SnIn₂Pt₃Y₃ (Amm2) by DFT-r2SCAN => states at Fermi level with spin-orbit coupling 0.47 per eV per atom
SnPd₁₂Y₃ (P4/mmm) by DFT-r2SCAN => states at Fermi level with spin-orbit coupling 0.30 per eV per atom